Formula	Symmetry	Method	Formation energy per atom [eV/atom]	experimental value
CuInSe<sub>2</sub>	P-4m2	r2SCAN+rVV10	-0.54	CuInSe2 (I-42d): formation enthalpy = -200 kJ/mol
Sr2Si3O8	P21/c	HSE	-3.04	-
Be<sub>2</sub>N<sub>2</sub>Ti	P-3m1	r²SCAN	-1.23	-
LiTa4Os5	C2/m	r²SCAN	-0.38	-